Computed values

[PBEsol] Al2As2GaP in Immm, No. 71, (100) face, 5.4 Å film: work function = 4.72 eV
[PET-OMat-S (machine-learned potential)] Ti7VC4 in R3m: formation enthalpy = -0.64 eV atom⁻¹
[r²SCAN] GeY in Pnma, No. 62, In_Ge, 1 in 16: energy of substitution = 0.84 eV
[r2SCAN+rVV10] CoCuAl6 in Pmmm: average DOS within approximately ±0.4 eV of the Fermi level = 0.424 states/eV per atom
[TM] Sc6NbO12 in R-3, neutral Nb-on-Sc antisite, 38-atom cell, from the pure elements (remark: doubtful: it includes the strain energy of another functional's geometry): formation energy E_f = -2.78 eV
[r²SCAN] Ca2PdAu, (010) film, about 9 Å thick (on the ordered crystal's own axes), with Zn for the outermost Au: work function = 3.11 eV
[HSE06] Ag2CuZn3 in Cmmm, No. 65, (010) face, 12.6 Å film: calculated band gap = 0.00 eV
[PET-OMat-S (machine-learned potential)] Co3Si2 in P-3m1, No. 164, (10-10) face, 9.7 Å film: surface energy γ = 2.70 J/m²
[HSE06] In2N3Sc in Immm, No. 71, neutral Sc_In, 30-atom cell, from the pure elements (remark: doubtful: it includes the strain energy of another functional's geometry): formation energy E_f = -4.70 eV
[SCAN+rVV10] GaPO2S2 in P1, neutral P-on-Ga antisite, 36-atom cell, from the pure elements (remark: doubtful: it includes the strain energy of another functional's geometry): formation energy E_f = 2.80 eV
[r²SCAN] Ge2O8TaY in I-4m2, No. 119: formation enthalpy = -2.63 eV atom⁻¹
[PBEsol+DMFT] CrRh2Te4 in C2/m, No. 12, (001) face, 5.9 Å film: largest local d moment surviving at long times in the paramagnet = 2.670 μ_B, maximum equal-time d-shell moment = 3.072 μ_B